{"formula": "amorphous Ga-Zn-O with Ga:Zn = 1:1", "case": "Ga atom (with a share of the trapped electrons; neighbours O at 1.86, 1.87 and 1.92 Å; nearest metal Ga at 2.63 Å; 1.62 Å from the defect) at an O vacancy (charge 0; the missing O was bonded to 2 Ga and 1 Zn; nearest metals Ga at 1.5 Å, Ga at 1.6 Å, Zn at 2.3 Å, Zn at 3.3 Å and Ga at 3.6 Å)", "xc": "LAK ΔSCF on r2SCAN geometries", "remark": "not checked against measurements; a learned potential made the glass", "core-level Ga 2p binding-energy shift (relative to its element's mean in the defect-free film) [eV]": -0.40}
{"formula": "hexagonal La2O3", "sg": "P-3m1, no. 164", "case": "strontium–silicon defect pair (Sr_La–Si_La), lowest-energy structure taken separately for each charge", "xc": "DFT (r2SCAN)", "remark": "its two charges lie on unlike sites or axes; not checked against measurements", "transition level above valence band (0/-2) [eV]": 4.10, "pressure coefficient of the transition level's height above the valence band (0/-2) [meV/GPa]": 31, "pressure coefficient of the transition level's depth below the conduction band (0/-2) [meV/GPa]": -29}
{"formula": "a Ga vacancy near the interface of pseudomorphic Al0.5Ga0.5N on GaN(0001)", "case": "3.5 Å into the Al0.5Ga0.5N from interface 2, the N face, (000-1), of GaN against Al0.5Ga0.5N, at a site bonded to 4 N", "xc": "hybrid DFT (HSE06)", "remark": "one site in one model; the defect moves or rebonds away from this site; a broken-symmetry spin state; this method missed its lab check", "effective correlation energy U (charge +2) [eV]": -0.65, "effective correlation energy U (charge +1) [eV]": 0.32}
{"formula": "the reaction Al(C2H5)2* + CuCl* → Al(C2H5)2Cl* + Cu* on Al/Cu-terminated η2-CuAl(001) (axes b < c < a)", "xc": "optB88-vdW//rev-vdW-DF2", "remark": "the same calculation in rev-vdW-DF2 missed its lab check; the path's real top is probably higher; only an estimate, as no saddle converged", "activation barrier from the separately adsorbed reactants [eV]": 0.51}
{"formula": "amorphous 1:1:4 indium-gallium-zinc oxide", "case": "O atom (bonded to 4 Zn; 3.00 Å from the defect) at an O vacancy with one H 3.0 Å away (charge -1; as H on metal; the missing O was bonded to 1 In and 2 Zn; the metals nearest to the vacant site are In at 1.5 Å, Zn at 1.7 Å, Zn at 2.6 Å, Ga at 3.1 Å and Zn at 3.1 Å)", "xc": "DFT (r2SCAN)", "remark": "not checked against measurements; a learned potential made the glass; metals trap two of the electrons, and in HSE06 such forms are almost never as stable as charge +1; without the cell's charged background, about 0.2 eV higher per unit of positive charge; with the core hole its sign may differ", "initial-state O 1s binding-energy shift (relative to its element's mean in the defect-free film) [eV]": -0.14, "initial-state O 1s binding-energy shift (relative to the same atom without the defect) [eV]": -0.04}
{"formula": "a-HfO2 functionalized with OH at 6.7 groups/nm²", "case": "N atom (in C8H24N4Ta; bonded to 2 C and Ta; one of 3 alike) of the adsorbed product of the step O-H* + Ta(NMe2)5 → O-Ta(NMe2)4* + HNMe2, 0.84 nm⁻² coverage", "xc": "r2SCAN ΔSCF on r2SCAN+rVV10 geometries", "remark": "its lab check passed, but had no case like this; one small patch, and a learned potential made the glass; the product may have lower forms", "core-level N 1s binding energy (from the vacuum level of the adsorbate-free surface, calibrated to one measured line) [eV]": 402.75}
{"formula": "interstitial O at the Al-terminated θ-CuAl2(001)/N-terminated WC-type TaN(0001) coincidence interface", "case": "site of lowest segregation energy, one solute atom per 1.08 nm², near-coincidence match of 3:15 surface cells, in-plane rotation 15°, misfit accommodated by straining TaN 0.1% and -3.7%", "xc": "DFT (r2SCAN)", "remark": "an idealized interface, with no sites tried inside the TaN", "shortest O-Al distance from the solute [Å]": 1.86, "Bader charge of the O solute [e]": -1.83, "Voronoi volume of the O solute [Å³]": 10.3}
{"formula": "Pd-segregated Mo(110)/Ru(0001) coincidence interface", "case": "interfacial solute density of one atom per 1.05 nm², 15:16 surface cells in coincidence at 24.7°, ruthenium layer strained by 3% and 0.9%", "xc": "DFT (r2SCAN)", "remark": "this method missed its lab check; an idealized interface, with no sites tried inside the Ru", "Rice-Wang change in the work of separation per solute atom (negative if embrittling) (solute on the Ru fracture surface) [eV]": -0.02, "change in the work of separation per area (solute on the Ru fracture surface) [J/m²]": 0.00}